According to DFT-r2SCAN, tetragonal V3Re2Al [P4/mmm] (on the lattice of V3Ta2Al) has a density of states within about 0.2 eV of the Fermi level of 0.647 states/eV per atom, a spin polarisation near the Fermi level of 55.86 % and a largest spin moment on one atom of 1.120 μB.

According to OFR2, VWTa2C4 [R-3m] has a density of states within about 0.2 eV of the Fermi level of 0.367 states/eV per atom.

At the HISS level, orthorhombic YCrFeCoC [Pmmm] shows a density of states within about 0.2 eV of the Fermi level of 0.275 states/eV per atom, a spin polarisation near the Fermi level of 27.29 % and a largest spin moment on one atom of 2.621 μB.

At the LAK level, delta-AuSn [P63/mmc] (-1.5% uniaxial strain along [0001]) shows a density of states within about 0.2 eV of the Fermi level of 0.324 states/eV per atom, a mean Fermi velocity of 12.02 10⁵ m/s and a uniaxial stress, positive in tension of -1.421 GPa.

According to DFT-PBEsol, BaMgCu2P2 [P-3m1] (-1.5% biaxial strain in the (10-10) plane) has a density of states within about 0.2 eV of the Fermi level of 0.098 states/eV per atom, an energy relative to the unstrained cell of 3.755 meV/atom and a mean in-plane stress, positive in tension of -2.174 GPa.

At the rev-vdW-DF2 level, Ge3S2Te4 [P3m1] shows a density of states within about 0.2 eV of the Fermi level of 0.722 states/eV per atom.

According to DFT-HSE06, tetragonal TaCo [P4/nmm] has a density of states within about 0.2 eV of the Fermi level of 0.420 states/eV per atom, a spin polarisation near the Fermi level of -32.25 % and a largest spin moment on one atom of 1.831 μB.

According to OFR2, tetragonal CdAu5P [P4/mmm] has a density of states within about 0.2 eV of the Fermi level of 0.367 states/eV per atom.

At the DFT-PBEsol level, Ru3Al2Si [Cmmm] (+4.5% biaxial strain in the (100) plane) shows a density of states within about 0.2 eV of the Fermi level of 0.636 states/eV per atom, an energy relative to the unstrained cell of 62.56 meV/atom and a mean in-plane stress, positive in tension of 16.11 GPa.

At the MS1 level, Ca3Cu2O5 [Immm] shows a density of states within about 0.2 eV of the Fermi level of 0.226 states/eV per atom.

At the DFT (LDA) level, trigonal Nb3Co2NiSi3 [P3m1] (+1% uniaxial strain along [0001]) shows a density of states within about 0.2 eV of the Fermi level of 0.423 states/eV per atom.

According to SOGGA, NiAgPt5 [R3m] has a density of states within about 0.2 eV of the Fermi level of 1.508 states/eV per atom, a spin polarisation near the Fermi level of -22.21 % and a largest spin moment on one atom of 0.700 μB.

At the r2SCAN+SOC level, tetragonal Rh2Pd2SbAs [P4mm] (+1% uniaxial strain along [110]) shows a density of states within about 0.2 eV of the Fermi level of 0.152 states/eV per atom.

According to TM, tetragonal Mg4LaAl3 [P4/mmm] (-3% biaxial strain in the (100) plane) has a density of states within about 0.2 eV of the Fermi level of 0.338 states/eV per atom and a mean in-plane stress, positive in tension of -3.274 GPa.

According to rev-vdW-DF2, tetragonal WAs2 [I4/mcm] (on the lattice of WSb2) has a density of states within about 0.2 eV of the Fermi level of 0.789 states/eV per atom.

According to DFT (LDA), cubic ordered W0.5Mo0.5 [Fd-3m] has a density of states within about 0.2 eV of the Fermi level of 0.548 states/eV per atom, a shear modulus (Hill average) of 143.2 GPa, a Young's modulus (Hill average) of 373.8 GPa, an elastic constant C11 of 549.3 GPa, an elastic constant C12 of 205.5 GPa and an elastic constant C44 of 126.7 GPa.